First-principles data

Calculations on trigonal NbWTiC3 (P3m1) with r2SCAN+rVV10 yield a density of states N(E) averaged over approximately E_F ± 0.2 eV of 0.432 states/eV per atom. With DFT-HSE06, we obtain for SiWCN (P3m1) a density of states N(E) averaged over approximately E_F ± 0.2 eV of 0.620 states/eV per atom and an average v_F of 2.810 10⁵ m/s. Calculations on rhombohedral PbSi3CGe3 (R3m) with r2SCAN+SOC yield a density of states N(E) averaged over approximately E_F ± 0.2 eV of 0.034 states/eV per atom. With DFT-PBEsol, we obtain for tetragonal LaRuIn5 (P4/mmm) a density of states N(E) averaged over approximately E_F ± 0.2 eV of 0.420 states/eV per atom, a modulus of rigidity (Hill average) of 44.94 GPa, an E_Hill of 113.1 GPa, an elastic constant C11 of 140.0 GPa, an elastic constant C12 of 38.91 GPa and an elastic constant C13 of 53.76 GPa. With WC, we obtain for NiAs-type AlAs (P63/mmc) (+1% uniaxial strain along [0001]) a density of states N(E) averaged over approximately E_F ± 0.2 eV of 0.209 states/eV per atom and an average v_F of 6.597 10⁵ m/s. Calculations on rhombohedral PtNi2Si4 (R-3m) (under 9 GPa pressure) with DFT-PBEsol yield a density of states N(E) averaged over approximately E_F ± 0.2 eV of 0.259 states/eV per atom. With DFT-r2SCAN, we obtain for tetragonal CaAuHg3 (I4mm) a density of states N(E) averaged over approximately E_F ± 0.2 eV of 0.427 states/eV per atom. With DFT-PBEsol, we obtain for orthorhombic TiPd martensite (under +1.12% shear between [001] and [100]) a density of states N(E) averaged over approximately E_F ± 0.2 eV of 1.177 states/eV per atom, an average v_F of 2.965 10⁵ m/s, an E_strain of 0.190 meV/atom and a σ_shear of 0.405 GPa. As measured, unstrained MnPd (CuAuI type, P4/mmm) has an ordered moment of 4.4 μB (for Mn, 298 K, neutron diffraction). Calculations on B2 MnPd ((001) plane strained biaxially by +2.4%) with DFT-PBEsol (remark: not the ground state) yield a density of states N(E) averaged over approximately E_F ± 0.2 eV of 0.471 states/eV per atom, a spin polarization ratio near the Fermi energy of -43.94 %, a highest spin moment of any atom of 3.975 μB and a ⟨σ_∥⟩ (tension positive) of 1.157 GPa. With vdW-DF-cx, we obtain for NiPtCu8 (P4/m) (+1.6% biaxial strain in the (001) plane) (remark: doubtful) a density of states N(E) averaged over approximately E_F ± 0.2 eV of 0.435 states/eV per atom. Calculations on tetragonal CuTa2Sb3 (P-4m2) (with the lattice vectors of CuZr2Sb3) with DFT (LDA) yield a density of states N(E) averaged over approximately E_F ± 0.2 eV of 0.575 states/eV per atom. Calculations on cubic NiIn2 (Fm-3m) (with the lattice vectors of AuIn2) with MS2 yield a density of states N(E) averaged over approximately E_F ± 0.2 eV of 0.534 states/eV per atom, an average v_F of 8.525 10⁵ m/s and a highest spin moment of any atom of 0.000 μB. Calculations on tetragonal WPd3 (I4/mmm) (+2% uniaxial deformation along [110]) with DFT-HSE06 yield a density of states N(E) averaged over approximately E_F ± 0.2 eV of 0.500 states/eV per atom, an average v_F of 5.185 10⁵ m/s, an E_strain of 4.746 meV/atom and a longitudinal stress in uniaxial tension (+) or compression (−) of 5.129 GPa. Calculations on tetragonal Sc3Rh2Zn (P4/mmm) with DFT (LDA) yield a density of states N(E) averaged over approximately E_F ± 0.2 eV of 0.499 states/eV per atom. With DFT-PBEsol, we obtain for tetragonal FeGa2Te4 (P-42m) (-3.6% uniaxial deformation along [001]) (remark: not the ground state) a density of states N(E) averaged over approximately E_F ± 0.2 eV of 0.471 states/eV per atom, a spin polarization ratio near the Fermi energy of -60.43 %, a highest spin moment of any atom of 3.044 μB, an E_strain of 3.976 meV/atom and a longitudinal stress in uniaxial tension (+) or compression (−) of -1.132 GPa. Calculations on ScGe (Cmcm) (+1.6% biaxial strain in the (001) plane) with DFT-PBEsol yield a density of states N(E) averaged over approximately E_F ± 0.2 eV of 0.497 states/eV per atom, an average v_F of 4.494 10⁵ m/s, an E_strain of 5.959 meV/atom and a ⟨σ_∥⟩ (tension positive) of 3.039 GPa. Calculations on BaLaCu4 (P6/mmm) with SG4 (remark: doubtful) yield a density of states N(E) averaged over approximately E_F ± 0.2 eV of 0.545 states/eV per atom. With r2SCAN+SOC, we obtain for trigonal Y3PBi2 (P-3m1) a density of states N(E) averaged over approximately E_F ± 0.2 eV of 0.197 states/eV per atom. Calculations on trigonal InGa2PBi2 (P3m1) with DFT-r2SCAN yield a density of states N(E) averaged over approximately E_F ± 0.2 eV of 0.121 states/eV per atom. Calculations on monoclinic Cu5Au (C2/m) with WC yield a density of states N(E) averaged over approximately E_F ± 0.2 eV of 0.293 states/eV per atom. With r2SCAN+SOC, we obtain for TaNbMo8 (Cmmm) (+1% biaxial strain in the (001) plane) (remark: doubtful) a density of states N(E) averaged over approximately E_F ± 0.2 eV of 0.455 states/eV per atom. Calculations on orthorhombic Ta4CuAg2 (Cmmm) with DFT-r2SCAN yield a density of states N(E) averaged over approximately E_F ± 0.2 eV of 0.735 states/eV per atom. Calculations on tetragonal IrIn6 (P4/mmm) (-3% (001) biaxial strain, out-of-plane dimension fixed) with DFT-r2SCAN yield a density of states N(E) averaged over approximately E_F ± 0.2 eV of 0.443 states/eV per atom and a ⟨σ_∥⟩ (tension positive) of -4.870 GPa. With DFT (LDA), we obtain for tetragonal Zr2As (I4/mmm) (with the lattice vectors of Ti2As) a density of states N(E) averaged over approximately E_F ± 0.2 eV of 0.480 states/eV per atom. Calculations on tetragonal NiCu2Zn3 (P4/mmm) with DFT-PBEsol yield a density of states N(E) averaged over approximately E_F ± 0.2 eV of 0.357 states/eV per atom, a c-axis unscreened plasma energy of 8.373 eV, a ρ_0λ averaged over transport directions of 8.227 10⁻¹⁶ Ω m², a basal-plane resistivity scaling figure of merit (ρ_0λ) of 8.558 10⁻¹⁶ Ω m² and a ρ_0λ along c of 7.637 10⁻¹⁶ Ω m². With SCAN, we obtain for Sc6SiGeC2 (Fm-3m) (-1.6% biaxial strain in the (001) plane) a density of states N(E) averaged over approximately E_F ± 0.2 eV of 0.436 states/eV per atom. Calculations on orthorhombic MoV3C4 (Pmm2) with DFT-PBEsol yield a density of states N(E) averaged over approximately E_F ± 0.2 eV of 0.753 states/eV per atom, a modulus of rigidity (Hill average) of 53.00 GPa, an E_Hill of 147.5 GPa, a Poisson's ratio from the Hill-averaged bulk and shear moduli of 0.392, a v_L (polycrystal) of 7.447 km s⁻¹ and a polycrystalline transverse sound velocity of 3.143 km s⁻¹. Calculations on Ta2ZnAl (I4/mmm) (on the lattice of Ta2AuAl) with SCAN yield a density of states N(E) averaged over approximately E_F ± 0.2 eV of 0.409 states/eV per atom. Calculations on orthorhombic Zr2Fe (Cmcm) with optB88-vdW yield a density of states N(E) averaged over approximately E_F ± 0.2 eV of 0.871 states/eV per atom, a spin polarization ratio near the Fermi energy of 6.34 % and a highest spin moment of any atom of 0.187 μB. With DFT-HSE06, we obtain for tetragonal LaNiO2 (P4/mmm) ((001) plane strained biaxially by -2.4%) a density of states N(E) averaged over approximately E_F ± 0.2 eV of 0.079 states/eV per atom, a spin polarization ratio near the Fermi energy of 65.16 % and a highest spin moment of any atom of 0.966 μB. With DFT-HSE06, we obtain for tetragonal Ir (I4/mmm) a density of states N(E) averaged over approximately E_F ± 0.2 eV of 0.686 states/eV per atom and an average v_F of 10.34 10⁵ m/s. With OFR2, we obtain for TiRuNi2 (P4/mmm) a density of states N(E) averaged over approximately E_F ± 0.2 eV of 1.139 states/eV per atom and an average v_F of 2.427 10⁵ m/s.